First-principles data

[TASK] YSeI (Pmmn, orthorhombic), biaxially strained by -1% in the (001) plane: computed minimum direct band gap = 3.512 eV
[HSE06 hybrid DFT] ordered Sn₀.₁Si₀.₉ (Imm2, orthorhombic), fixed GeSi₉ cell: computed minimum direct band gap = 0.770 eV
[PBEsol+U] strontium lanthanum titanium oxide (SrLa₂TiO₆) (R3̄, rhombohedral), fixed CaLa₂TiO₆ cell: computed minimum direct band gap = 3.807 eV
[mTASK] indium scandium oxide (InScO₃) (R32, rhombohedral), fixed InGaO₃ cell: computed minimum direct band gap = 5.410 eV